Calculated properties

Within HSE, BaCaGa [P4/nmm] is found to have a calculated band gap Eg of 0.00 eV. Mg4O3Se [Pm-3m, no. 221] was studied in TASK, where its calculated band gap Eg equals 5.83 eV. marcasite FeS2 [Pnnm, no. 58] (at 2 GPa) was studied in GGA-PBEsol, where its calculated band gap Eg equals 0.89 eV. Ag2O4SiZn [Pc, no. 7] (under biaxial strain of +3% in the (001) plane) was studied in HSE, where its calculated band gap Eg equals 2.20 eV.